We ran r2SCAN on K3MoO5 [R-3m] and found that its density is 2.65 g/cc, its energy above the convex hull of competing phases is 46 meV atom⁻¹ and its cohesion energy is 4.48 eV atom⁻¹.
When LiCrF$_6$ [#2] is calculated with r2SCAN+U+rVV10, the density is 2.74 g/cc and the energy above the convex hull of competing phases is 27 meV atom⁻¹.
When Cr$_7$C$_5$ [#62] is calculated with PBEsol, the density is 6.93 g/cc, the energy above the convex hull of competing phases is 37 meV atom⁻¹ and the total DOS at the Fermi energy is 0.81 per eV per atom.
We ran r2SCAN on Na$_3$AlO$_3$ [#12] and found that its density is 2.65 g/cc, its energy above the convex hull of competing phases is 32 meV atom⁻¹ and its cohesion energy is 4.40 eV atom⁻¹.
When NaLi$_2$Sr$_2$GaAs$_2$Te$_2$ [#14] is calculated with r2SCAN+rVV10, the density is 4.29 g/cc, the energy above the convex hull of competing phases is 58 meV atom⁻¹ and the cohesion energy is 3.42 eV atom⁻¹.
When NaCa$_4$SiS$_4$ [#50] is calculated with r2SCAN, the density is 2.45 g/cc, the energy above the convex hull of competing phases is 30 meV atom⁻¹ and the cohesion energy is 4.54 eV atom⁻¹.
We ran r2SCAN on TiSi2P2SeS [Pnma] and found that its density is 3.15 g/cc, its energy above the convex hull of competing phases is 402 meV atom⁻¹, its cohesion energy is 4.06 eV atom⁻¹ and its total DOS at the Fermi energy is 0.22 per eV per atom.
We ran r2SCAN on CsPaO$_3$ [#194] and found that its density is 7.23 g/cc, its energy above the convex hull of competing phases is 22 meV atom⁻¹ and its cohesion energy is 6.40 eV atom⁻¹.